| Crystal | Space group | System | Functional | Remark | Axial ¹⁹⁵Pt hyperfine coupling b (A∥ = a + 2b) [MHz] |
|---|---|---|---|---|---|
| diamond cubic Si | Fd-3m | N on Si's site next to Pt on Si's site, charge 0, spin 1/2, about C1 symmetry, nucleus: Pt with 3 Si at 2.33 to 2.37 Å and 1 N at 2.48 Å, part of the defect and with the most spin | DD-PBE0 on HSE06 geometries | transition-metal guests' couplings missed their lab check; this charge is never the stable one; the orbital term is left out, and may be large | 248 |